Simulation summary

EV93 gives BaBe₂Sb₂ (I4/mmm, No. 139) a calculated band-gap energy of 0.00 eV.

r2SCAN+rVV10 gives PtS₇Sn₃Te (R3m, No. 160) a calculated band-gap energy of 0.51 eV.

TASK gives RbScTe₂ (R3̄m, No. 166) (uniaxial [11̄00] strain of +0.5%) a calculated band-gap energy of 1.74 eV.

HSE06 predicts that Br₄Cs₃Rb (Cmmm, No. 65) has a calculated band-gap energy of 5.43 eV.

WC gives NbAu2 (Immm) a calculated band-gap energy of 0.00 eV.

HSE06 predicts that BaSrSn (F-43m) has a calculated band-gap energy of 0.72 eV.

PBEsol gives Au₅Cu (P6̄2m, No. 189) (at the lattice parameters of Au₅Ag) a calculated band-gap energy of 0.00 eV.

HSE06 gives hexagonal Si₂Y (uniaxial [11̄00] strain of +2.4%) a calculated band-gap energy of 0.00 eV. When unstrained Si2Y (phase not stated) is measured, the band gap is 0 eV (metallic, no gap).

PBEsol predicts that Ba₄SeTe₃ (Pmmm, No. 47) ((001) biaxial strain, ε = -1.6%) has a calculated band-gap energy of 1.39 eV.

HSE06 predicts that PtSrZn (P4/nmm, No. 129) has a calculated band-gap energy of 0.00 eV.

HSE06 gives AlPdRhZr (I4̄m2, No. 119) a calculated band-gap energy of 0.00 eV.

HSE06 predicts that CdLiNaO₂ (P3m1, No. 156) ((112̄0) biaxial strain, ε = +3%) has a calculated band-gap energy of 2.29 eV.

HSE12s+SOC gives CaYCd2 (Fm-3m) a calculated band-gap energy of 0.00 eV.

HISS gives GaMnSi (I4/mmm, No. 139) ((001) biaxial strain, ε = +2%) a calculated band-gap energy of 0.00 eV.

HSE06 gives La₂Ru₂Zn (Immm, No. 71) a calculated band-gap energy of 0.00 eV.

HSE06 gives WNb2Mo5 (I4/mmm) a calculated band-gap energy of 0.00 eV.

WC gives Bi3SbO2Te4 (Cm) a calculated band-gap energy of 0.56 eV.

HSE12 predicts that Ag₄ScTi₃ (I4mm, No. 107) has a calculated band-gap energy of 0.00 eV.

HSE06 predicts that CaGePd₂Si (I4mm, No. 107) has a calculated band-gap energy of 0.00 eV.

HSE06+D3(BJ) gives AgAsSr₄ (P2/m, No. 10) (at the lattice parameters of Ba₄AgAs) a calculated band-gap energy of 0.00 eV.

HSE03 predicts that WCu3 (Pm-3m) has a calculated band-gap energy of 0.00 eV.

HSE06 gives Ba₄Ge₄MgZn₃ (I4̄2m, No. 121) a calculated band-gap energy of 0.00 eV.

PBEsol gives Hg₄Se₃Te (R3m, No. 160) (ε_biax = +2.4% in the (112̄0) plane, all other strains zero) a calculated band-gap energy of 0.00 eV.

PBEsol predicts that Ga7As2Sb5 (R3m) has a calculated band-gap energy of 0.00 eV.